Compound; Symmetry; Method; Bulk over shear modulus; Longitudinal sound speed [km/s]; Transverse sound speed [km/s]; Mean sound speed [km/s]; Debye temperature [K]; Minimum lattice thermal conductivity [W/(m K)]
FeWO3F2; Cmcm, No. 63; r2SCAN+U; 2.12; 5.28; 2.84; 3.17; 402; 1.1
Ba3CoSn2O9; P-3m1, No. 164; r2SCAN+U; 1.77; 6.23; 3.54; 3.93; 491; 1.3